Computed values

Sr2Ru2CP2 (space group C2/m) / r2SCAN / plasma energy ħω_p 3.31 eV / r.m.s. Fermi speed 3.81 ×10⁵ m/s / ρ·λ 19.6 ×10⁻¹⁶ Ω m² / minimum unscreened plasma frequency 1.95 eV / plasma frequency along the direction where it is highest 4.50 eV / ρλ product along the best axis 12.3 ×10⁻¹⁶ Ω m²
Y2NbMnSi2 (yttrium niobium manganese silicide) (space group P-4m2, no. 115) / r2SCAN / plasma energy ħω_p 2.20 eV / r.m.s. Fermi speed 2.82 ×10⁵ m/s / ρ·λ 30.4 ×10⁻¹⁶ Ω m² / minimum unscreened plasma frequency 2.14 eV / plasma frequency along the direction where it is highest 2.32 eV / ρλ product along the best axis 29.9 ×10⁻¹⁶ Ω m²
Nb-W-Fe compound Nb2WFe (space group P4/mmm, no. 123) / r2SCAN / plasma energy ħω_p 5.74 eV / r.m.s. Fermi speed 5.32 ×10⁵ m/s / ρ·λ 8.97 ×10⁻¹⁶ Ω m² / minimum unscreened plasma frequency 5.65 eV / plasma frequency along the direction where it is highest 5.92 eV / ρλ product along the best axis 8.61 ×10⁻¹⁶ Ω m²
Ba-Au-Ga-Bi compound Ba2Au3Ga4Bi (space group P-4m2, no. 115) / r2SCAN / plasma energy ħω_p 3.30 eV / r.m.s. Fermi speed 5.49 ×10⁵ m/s / ρ·λ 26.0 ×10⁻¹⁶ Ω m² / minimum unscreened plasma frequency 1.78 eV / plasma frequency along the direction where it is highest 3.84 eV / ρλ product along the best axis 19.6 ×10⁻¹⁶ Ω m²